Simulation summary

C2H9N11O8 in C2/c, at 1 GPa / HSE06+D3(BJ) / calculated band gap: 4.59 eV
ordered Si0.5Ge0.25Sn0.25 in Pmm2, +4.5% isotropic strain within the (001) plane / B3PW91 / calculated band gap: 0.82 eV
C12H8N2O4 in P-1, at 2 GPa / HSEsol / calculated band gap: 3.32 eV
GaNiPdTi in F-43m / HSE06 hybrid DFT / calculated band gap: 0.00 eV
Ir2SrO6 in P-31m, +2.25% axial strain in the [0001] direction / TASK / calculated band gap: 0.00 eV
Hf5AlRh4 in P4/mmm, at 3 GPa / BEEF-vdW / calculated band gap: 0.00 eV
CdPb4SSe4 in I4/m, on the lattice of MgPb4SSe4 / r2SCAN meta-GGA / calculated band gap: 1.05 eV
Xe in P63/mmc, -1.2% isotropic strain within the (0001) plane / HSE06+D3 / calculated band gap: 7.37 eV; vs lab value: unstrained Xe (solid): band gap = 9.3 eV (direct)
ordered Sc0.2In0.6Al0.2N in Imm2 / DD-PBE0 / calculated band gap: 1.54 eV
Sn3Cu2Ag2Pd5 in Imm2, +2.4% axial strain in the [001] direction / HSE06 hybrid DFT / calculated band gap: 0.00 eV
Nb3VO8F4 in Pmm2, on the lattice of TaNb3O8F4 / HSE06 hybrid DFT / calculated band gap: 2.96 eV
PtFe5Cr in R3m, in the unit cell of CrFe5Ni / r2SCAN meta-GGA (remark: doubtful) / calculated band gap: 0.00 eV
MnFe4Ni3 in Pmm2 / DFT (PBEsol) (remark: doubtful) / calculated band gap: 0.00 eV
In3AlP3As in Cm, +2.4% biaxial strain in the (010) plane, other dimensions held / DFT-LDA / calculated band gap: 0.42 eV
VSnHfS6 in P312 / r2SCAN+rVV10 / calculated band gap: 0.00 eV
VSnTaS6 in Cm / PBEsol+DMFT / calculated band gap: 0.00 eV